First-principles data

ceria (CeO$_{2}$) [Fm$\bar{3}$m, #225], Al in an interstitial position (Al$_{\mathrm{i}}$) by DD-RSH-CAM (remark: this charge state isn't settled) -> nearest-neighbour distance d$_{NN}$ of Al (neighbour: O), charge +3 1.77 angstrom, nearest-neighbour distance d$_{NN}$ of Al (neighbour: O), charge +2 1.77 angstrom
Si$_{2}$ON$_{2}$ [Cmc2$_{1}$, #36], Al replacing Si (AlSi) by HSE06 -> nearest-neighbour distance d$_{NN}$ of Al (neighbour: O), charge +1 1.67 angstrom, off-center distance of the Al dopant, charge state +1 0.15 angstrom, nearest-neighbour distance d$_{NN}$ of Al (neighbour: O), charge 0 1.69 angstrom, off-center distance of the Al dopant, charge state 0 0.15 angstrom, nearest-neighbour distance d$_{NN}$ of Al (neighbour: O), charge -1 1.72 angstrom, off-center distance of the Al dopant, charge state -1 0.06 angstrom
hexagonal La$_{2}$O$_{3}$ [P$\bar{3}$m1, #164], Al in an interstitial position (Al$_{\mathrm{i}}$) by DD-RSH-CAM (remark: this charge state isn't settled) -> nearest-neighbour distance d$_{NN}$ of Al (neighbour: O), charge +3 1.74 angstrom, nearest-neighbour distance d$_{NN}$ of Al (neighbour: O), charge +1 1.80 angstrom